Computed values

| Formula | Space group | Method | Remark | Density of states within about 0.4 eV of the Fermi level [states/eV per atom] |
|---|---|---|---|---|
| Cd$_{2}$Sn$_{4}$STe$_{5}$ | P3m1, No. 156 | PBEsol | - | 0.216 |
| Ni2Au4Cu3Sn3 | P3m1 | r²SCAN | doubtful: the cells may differ in a second way, such as a distortion that only some of them made, so their differences needn't come from the stated change | 0.430 |